[r2SCAN+rVV10] C13H10BrNO2 in P-1: absolute value of eQV_zz/h at the bromine nucleus = 548 MHz, frequency of the uppermost Br NQR line = 274 MHz
[r²SCAN] Cs2AmO2F4 in C2/m: magnetic moment on the americium atom = 2.60 Bohr magnetons, magnetic moment on the oxygen atom = -0.17 Bohr magnetons